Simulation summary

- 3C-SiC, aluminum–boron complex (Al_Si–B_C), minimum-energy configuration at every charge state: HSE (remark: not checked against measurements) transition level above valence band (0/-1) 1.04 eV, pressure coefficient of the transition level's height above the valence band (0/-1) 1 meV/GPa, pressure coefficient of the transition level's depth below the conduction band (0/-1) -3 meV/GPa
- GaN, germanium–nitrogen complex (Ge_Ga–N_i), charge +1, C1 but nearly Cs symmetry, local vibrational mode: the highest of 4, mainly a stretch of N-N: HSE06 at r²SCAN's lattice harmonic wavenumber 1338 cm-1
- HCl* on PF3-precovered Ni-terminated δ-Ni2Si(100) (cell axes ordered b < a < c, 2.9 PF3 per nm²), A = 1.05 nm²: rev-vdW-DF2 shortest bond from adsorbate Cl to surface Ni 2.31 Å, Cl-H bond length within the adsorbate 1.30 Å
- W (space group Im-3m), ordered alloy with Ru on 1 of 16 W sites, neutral W15Ru cell of symmetry Pm-3m, in tension along [100], other stresses relaxed: GGA-PBEsol true tensile stress (at 13.8% tensile strain) 25.4 GPa, true tensile stress (at 15% tensile strain) 24.3 GPa
- slab model of the monoclinic HfO2 (001) surface (P21/c, free-standing, 6 cation layers), 2×1 cell, bare, 1 La on Hf sites and 1 F on O sites per 53 Å² cell, dopants in the middle layers: one-shot HSE06 on r²SCAN+rVV10 orbitals and geometries (remark: not checked against measurements; the k-mesh can miss a band edge) ionisation energy (face with the higher vacuum level) 8.18 eV, ionisation energy (face with the lower vacuum level) 7.83 eV, electron affinity (face with the higher vacuum level) 3.04 eV, electron affinity (face with the lower vacuum level) 2.69 eV, calculated band gap (counting any surface states) 5.1 eV
- bare Co(0001), C atom (in CH3; bonded to 3 H, and to 3 Co of the surface) of reacted AlHMe2 (split into CH3Al (on Co), H (on Co) and CH3 (on Co)), coverage 1.19 per nm²: RPBE ΔSCF on r²SCAN+rVV10 geometries (remark: not checked against measurements; other products may be lower) core-level C 1s binding-energy shift (relative to C bonded to 3 H and Al in gaseous AlHMe2, after adding the adsorbate-free surface's work function) -0.97 eV
- the reaction Rh(C2H4)2(Cp)* → Rh(C2H4)2* + (Cp)* on Rh(111) precovered with 1.3 (Cp) per nm², 1.57 nm² cell: RPBE//rev-vdW-DF2 (remark: the path may rise further; any barrier to entering the layer is left out; only an estimate, as no saddle converged) energy of the transition state relative to the gas-phase reactant 1.13 eV
- Si4O5N2 on Si(001), Si atom (bonded to 4 Si at 2.36 to 2.39 Å; 2.7 Å from the defect's centre; 4.8 Å into the Si from the interface) at interstitial H (charge -1; 7.4 Å into the Si from the interface) in a stack: HSE06 ΔSCF (remark: atoms' shifts narrowly missed their lab check; one small model of the interface; the frozen core made Si's shifts 12% too large in test molecules) core-level Si 2p binding-energy shift (relative to the mean line inside the Si without the defect) -0.48 eV